Computed values

KNaPH (P3m1) by GGA-PBEsol -> wavenumber of the lowest-lying optical phonon at the Brillouin zone centre (negative if imaginary) 78.92 cm^-1, average ε∞ 4.991, orientationally averaged refractive index in the long-wavelength limit 2.234
CaO (F-43m) by r²SCAN -> a-axis lattice constant 5.213 angstrom, ρ 2.629 g/cm3, average nearest-neighbor distance 2.257 angstrom, mean nearest-neighbour (NN) distance of calcium for a coordination number of 4 2.257 angstrom [experiment: CaO (Fm-3m): density = 3.3 g/cm³ (298 K)]
Zn5NiO6 (C2/m, #12), +4.5% shear deformation between [100] and [010] by OFR2 -> maximum local spin moment 1.561 μ_B
Au3Cu5 (Cmmm, #65), at a pressure of 9 GPa by GGA-PBEsol -> volume 12.9 Å^3/atom
BaCa2Mg (Fm-3m, #225) by r²SCAN -> formation energy from the elements 0.01 eV/atom
BaScAgTe3 (Cmcm) by r²SCAN (remark: doubtful) -> average ε∞ 9.141, orientationally averaged refractive index in the long-wavelength limit 3.023
CdRh2Al (Fm-3m), on the lattice of CdRh2In by HSE06 -> average DOS within approximately ±0.2 eV of the Fermi level 0.294 states/eV per atom, Fermi velocity averaged over the Fermi surface 7.856 10⁵ m/s
ZnLiVO4 (Cmcm), at 5 GPa by r²SCAN (remark: without LO-TO splitting) -> highest optical phonon frequency at Γ 910 cm^-1
Mg2HgSeTe2 (Cm, #8) by HSE06 (remark: without LO-TO splitting) -> highest optical phonon frequency at Γ 276 cm^-1
Co4AlIn2Ge (Pmmm, #47), biaxial ε∥ = +1.5%, (001) plane by r²SCAN -> wavenumber of the lowest-lying optical phonon at the Brillouin zone centre (negative if imaginary) 74.59 cm^-1
Ba2Ag (I4/mcm, #140) by PET-OMat-S (machine-learned potential) -> elastic tensor component C44 5.20 GPa, Voigt-Reuss-Hill Poisson ratio ν_VRH 0.266, longitudinal sound velocity vl (polycrystalline) 2.168 km/s, isotropic aggregate VS 1.224 km/s, Debye temperature derived from elastic moduli 114.5 K
MAX-phase Ti2CGe by WC -> volume 13.0 Å^3/atom
AsNS2F6 (C2/m, #12) by PET-OMat-S+D3(BJ) (machine-learned potential) (remark: without LO-TO splitting) -> highest optical phonon frequency at Γ 1505 cm^-1
Pt5NiSi3 (Amm2, #38) by GGA-PBEsol -> average DOS within approximately ±0.2 eV of the Fermi level 0.219 states/eV per atom, Voigt–Reuss–Hill shear modulus 58.31 GPa, Young's modulus (Voigt–Reuss–Hill average) 161.0 GPa, Voigt-Reuss-Hill Poisson ratio ν_VRH 0.380, longitudinal sound velocity vl (polycrystalline) 4.495 km/s, isotropic aggregate VS 1.976 km/s
layered LiMoO2 (R-3m, #166), at a pressure of 6 GPa by PBEsol+DMFT -> long-time d-shell moment in the paramagnet (maximum over sites) 0.106 μ_B, maximum short-time (τ = 0) d-shell moment 1.617 μ_B, quasiparticle mass renormalisation 1.149
Rb2MoOBr5 (I4mm), on the lattice of Cs2MoOBr5 by r²SCAN -> calculated band gap 1.39 eV